Computed values

According to RPBE-D3//r2SCAN+rVV10, HBr on hydroxylated α-Al2O3(0001) with 15.3 bridging OH per nm² (coverage 0.73 per nm², reacted: split into Br (unbound) and H (on O), 1 Br-H bond opened) (remark: not checked against measurements; other products may be lower) has a ΔE_ads, reactive, from the gas phase (exothermic < 0) of -1.11 eV.
At the RPBE level, CH3 on H-covered Ru(0001) (θ_H = 1 ML, fcc hollows) (coverage 0.99 per nm², reacted: CH4 (with H from the surface, unbound)) (remark: not checked against measurements; other products may be lower) shows a ΔE_ads, reactive, from the gas phase (exothermic < 0) of -2.02 eV.
At the HSE06-D3//r2SCAN+rVV10 level, Cl2 on an unpassivated Si(100) wafer surface, p(2×2) with buckled dimers (coverage 0.85 per nm², reacted: split into 2 × Cl (on Si), 1 Cl-Cl bond opened) (remark: the same calculation in r2SCAN+rVV10 missed its lab check) shows a ΔE_ads, reactive, from the gas phase (exothermic < 0) of -5.59 eV.
At the r2SCAN+rVV10 level, SF6 adsorbed on bare Ir(111) (coverage 0.98 per nm², reacted: split into SF3 (on Ir) and 3 × F (on Ir), 3 S-F bonds opened) (remark: this method missed its lab check; other products may be lower) shows a ΔE_ads, reactive, from the gas phase (exothermic < 0) of -1.85 eV.
According to HSE06-D3//r2SCAN+rVV10, ClF3 adsorbed on the hydrogen-terminated Si0.5Ge0.5(100) surface with a (2×1) dimer reconstruction and a single H on each dimer atom (coverage 0.82 per nm², reacted: split into Cl (on Si) and 3 × F (on Si), 3 Cl-F bonds opened) (remark: not checked against measurements; one random arrangement of the alloy; other products may be lower) has a ΔE_ads, reactive, from the gas phase (exothermic < 0) of -9.78 eV.
According to RPBE-D3//r2SCAN+rVV10, Zr(NMe2)4 adsorbed on amorphous HfO2 with 6.7 OH per nm² (coverage 0.84 per nm², reacted: ZrC8H25N4 (with H from the surface, on Hf and O)) (remark: not checked against measurements; one small patch, and a learned potential made the glass; other products may be lower) has a ΔE_ads, reactive, from the gas phase (exothermic < 0) of -2.44 eV.
At the ωB97M-V//r2SCAN+rVV10 level, CN adsorbed on the α-cristobalite SiO2 (101) surface (4.9 single silanols nm⁻²) (coverage 0.61 per nm², reacted: CHNO (with OH from the surface, on Si)) (remark: the same calculation in r2SCAN+rVV10 missed its lab check; other products may be lower) shows a ΔE_ads, reactive, from the gas phase (exothermic < 0) of -1.62 eV.
At the rev-vdW-DF2 level, MoF6 adsorbed on bare θ-TaN(0001), ending in Ta (coverage 1.12 per nm², reacted: split into MoF4 (on Ta) and 2 × F (on Ta), 2 Mo-F bonds opened) (remark: the same calculation in r2SCAN+rVV10 missed its lab check; the surface is metastable, as it has a lower form; other products may be lower) shows a ΔE_ads, reactive, from the gas phase (exothermic < 0) of -6.41 eV.